bulk Hf$_{0.5}$Zr$_{0.5}$O$_2$ crystal with the polar Pca2_1 structure, ordered alloy, at -2% biaxial strain in its (111) plane | PBEsol on r2SCAN+rVV10 geometries (remark: not checked against measurements) | optical permittivity normal to (111): 5.3